First-principles data

| Crystal | Symmetry | System | Functional | D(E) averaged from about 0.2 eV below to about 0.2 eV above EF [states/eV per atom] |
|---|---|---|---|---|
| RuRh | P3m1 | same cell size and shape as RuCo | PBEsol | 0.863 |